r²SCAN run on PdCrO4 in I41md, (110) surface, 4.5 Å film (remark: doubtful) finished: surface energy = 0.63 J/m2
DFT-LDA run on MgMnCr4Se8 in I-4m2, Cd substituting for Cr, 1 in 8 finished: net spin magnetic moment per cell = 30 μ_B, largest atomic spin magnetic moment = 4.510 μ_B
HSEsol run on Ag3Al in C2/c, (001) surface, 9.4 Å film finished: calculated energy band gap = 0.00 eV
HSE run on LiH3Se2O6 in P1, neutral H vacancy (site 2 of 3), 72-atom cell finished: mean radial displacement of the defect's first coordination shell (positive outward) = 0.161 angstrom, displacement d_max of the most displaced host atom = 0.355 angstrom
sX-LDA run on trigonal SrPb₂Te₃(112̄0) surface in P3̄m1, trigonal, 11.5 Å thin film finished: E_vac − E_CBM = 3.66 eV
GGA-PBEsol run on Fe2Co2Al in R-3m, (0001) surface, 12.4 Å film finished: net magnetic moment μ = 1.50 μ_B/atom
r²SCAN run on Ag3Al5 in P4mm, neutral Al-on-Ag antisite (site 2 of 3), 32-atom cell finished: mean radial displacement of the defect's first coordination shell (positive outward) = -0.020 angstrom, displacement d_max of the most displaced host atom = 0.042 angstrom
r²SCAN run on orthorhombic NiCuSn₂ in Pmma, orthorhombic, substitutional Li impurity at the Ni site, on 1 of 8 sublattice sites finished: a-axis lattice constant = 5.053 angstrom, cell length b = 4.046 angstrom, unit cell dimension c = 7.040 angstrom, mean distance between the dopant and its 9 nearest neighbours = 2.668 angstrom, relative change in mean atomic volume = -0.041 %
r2SCAN+SOC run on monoclinic Nb₈V₂Mo(100) surface in C2/m, monoclinic, 15.1 Å thin film finished: work function φ = 4.01 eV
DFT-LDA run on monoclinic CoS₂Cl₂ in C2/m, monoclinic (remark: doubtful: the gap is so narrow that the bands may be inverted) finished: electron effective mass = 0.72 m_0
rVV10 run on CrGaSe3 in Cmc21 finished: lowest optical phonon frequency at Γ (imaginary shown as negative) = 48.08 cm^-1
HSE12s run on MoRu3Si2 in P4/mmm, Co substituting for Ru (13-fold site), 1 in 12 finished: density of states N(E) averaged over approximately E_F ± 0.4 eV = 0.261 states/eV per atom
r²SCAN run on BaPd2Cd in Pmmn finished: a-axis lattice constant = 4.624 angstrom, cell length b = 7.422 angstrom, unit cell dimension c = 5.966 angstrom, volumetric mass density = 7.505 g/cm³, average nearest-neighbor distance ⟨d_NN⟩ = 2.837 angstrom, avg. distance from Pd to its 10 NNs = 3.046 angstrom
GGA-PBEsol run on K₂CuO₂, thin (110)-oriented layer, ≈11-Å-thick layer with the outermost Cu substituted by Hg, indices in the ordered crystal's lattice basis finished: average nearest-neighbor distance ⟨d_NN⟩ = 2.112 angstrom, separation of the outermost nuclei along the surface normal = 8.297 angstrom, distance from a substituted site to the nearest host atom in the film = 1.938 angstrom
HSE run on ζ-Fe2N-type CV₂(001) surface, 10.0 Å thin film finished: density of states N(E) averaged over approximately E_F ± 0.2 eV = 0.264 states/eV per atom
HSE run on BaSbAsP in Cm finished: volumetric mass density = 5.118 g/cm³, average nearest-neighbor distance ⟨d_NN⟩ = 2.607 angstrom, a-axis lattice constant = 12.17 angstrom, cell length b = 8.307 angstrom, unit cell dimension c = 5.121 angstrom, conventional unit cell angle β = 113.8 °